DFT results

RPBE//r²SCAN+rVV10 predicts that the reaction Ga* + F* + Htfac(g) → Ga(tfac)* + HF(g) (tfac = trifluoroacetylacetonate) at a top Ga atom (originally bonded to 3 F and 2 O) on fluorine-passivated β-Ga$_{2}$O$_{3}$(010) with 11.6 fluorine atoms per nm² (1.37 nm² supercell) (remark: not checked against measurements; a state may be metastable; the surface is metastable, as it has a lower form) has a reaction energy of the ligand's uptake of 0.31 eV. HSE06-D3(BJ)//r²SCAN+rVV10 gives the reaction Mg* + PEt3(g) → Mg(PEt3)* at a top Mg atom (originally bonded to 5 Cl) on MgCl$_{2}$(10$\bar{1}$4) facet (1.56 nm² supercell) (remark: not checked against measurements) a reaction energy of the ligand's uptake of -1.42 eV. rev-vdW-DF2//r²SCAN+rVV10 predicts that the reaction Hf* + F* + Zn(C2H5)2(g) → Hf(C2H5)* + ZnF(C2H5)(g) at the added Hf atom (originally bonded to 6 F) on HfF4(100) with one added HfF4 unit (1.52 nm² cell) (remark: not checked against measurements) has a reaction energy of the ligand's uptake of 1.07 eV. HSE06-D3(BJ)//r²SCAN+rVV10 predicts that the reaction Zr(C2H5)* + F* + C2H6(g) → Zr(C2H5)2* + HF(g) at a top Zr atom (originally bonded to 6 F) on β-phase ZrF$_{4}$(100) (1.54 nm² supercell) (remark: not checked against measurements) has a reaction energy of the ligand's uptake of 2.68 eV.